Calculated properties

We ran PBE on neutral oxygen in an interstitial position (O$_{i}$) in anti-rutile dititanium nitride (24-atom cell) and found that its D(E) averaged from about 0.4 eV below to about 0.4 eV above E$_{F}$ is 0.529 states/eV per atom. We ran LDA on the (10-10) face of tungsten mononitride in P6$_{3}$mc (5.1 Å film) and found that its vacuum work function is 5.17 eV. Experiment gives WN (phase not stated) a work function of 5 eV (capacitor top electrode material). We ran LDA on the (11-20) face of K$_{2}$Pb$_{2}$PSb in P3m1 (4.4 Å film) and found that its theoretical VBM–CBM gap is 0.78 eV. We ran MACE-MPA-0+D3(BJ) (machine-learned potential) on a two-dimensional (2D) nanosheet of monoclinic indium(II) selenide (1 layer) and found that its cleaving energy is 0.48 J/m^2. When a neutral arsenic-on-gallium antisite defect (As$_{Ga}$) in La$_{2}$GaAl$_{2}$As in Imm2 (30-atom cell, from the pure elements) is calculated with r2SCAN, the formation energy is -0.22 eV. When a neutral scandium monovacancy (V$_{Sc}$) in wolframite-type scandium orthotantalate (24-atom cell) is calculated with r2SCAN, the average displacement of first-nearest-neighbor atoms away from the defect site is 0.114 Å and the largest atomic shift in the host crystal is 0.260 Å. When neutral hydrogen in an interstitial position (H$_{i}$) in half-Heusler lanthanum platinum bismuthide in F-43m (24-atom cell, from the pure elements) is calculated with r2SCAN+D3(BJ) (remark: doubtful: it includes the strain energy of another functional's geometry), the formation energy is 0.70 eV. We ran MACE-MPA-0+D3(BJ) (machine-learned potential) on neutral copper in an interstitial position (Cu$_{i}$) in NaSbTe$_{2}$ in R-3m (28-atom cell, from the pure elements) and found that its formation energy is 0.77 eV. When the (11-20) face of B$_{3}$As$_{2}$Sb in P3m1 (3.5 Å film) is calculated with HSEsol, the theoretical E$_{g}$ (direct) is 2.193 eV. We ran RPBE on a sheet of Zr2Sn2SeS7 (remark: doubtful: it includes the strain energy of another functional's geometry) and found that its ΔE$_{mix}$ vs. isostructural 2D ZrSnS$_{4}$ and 2D ZrSnSe$_{4}$ is -5.814 meV/atom. When an iron-for-manganese substitution (Fe$_{Mn}$) in manganous sulfide in R-3m (1 in 14) is calculated with PBE, the net spin magnetic moment per cell is 1 μ_B and the maximum site-projected spin moment is 4.075 μ_B. When a scandium-for-niobium substitution (Sc$_{Nb}$) (site 2 of 2) in NbSiC$_{2}$ in P3m1 (1 in 8) is calculated with PBEsol (remark: doubtful: it includes the strain energy of another functional's geometry), the energy of substitution is -0.09 eV. When a neutral scandium monovacancy (V$_{Sc}$) in rock salt scandium(III) nitride in Fm-3m (32-atom cell) is calculated with HSEsol (remark: doubtful: the moment doesn't fit the electron count, so bands are partly filled on this k-mesh), the theoretical largest gap near E$_{F}$ is 1.105 eV, the theoretical HOMO-LUMO gap is 0.000 eV, the net spin magnetic moment per cell is 0.750 μ_B and the maximum site-projected spin moment is 0.073 μ_B. In the lab, undoped ScN (Fm-3m) shows a band gap of 0.9 eV. When the (11-20) face of HgZnS$_{2}$ in P3m1 (7.9 Å film) is calculated with RPBE, the theoretical VBM–CBM gap is 1.70 eV. We ran PBEsol on Zr$_{8}$C$_{3}$N$_{5}$ in Cm and found that its D(E) averaged from about 0.4 eV below to about 0.4 eV above E$_{F}$ is 0.271 states/eV per atom. When the (010) surface of PtCuSn2 in Pnnm (3.5 Å film) is calculated with PBE, the vacuum work function is 4.27 eV.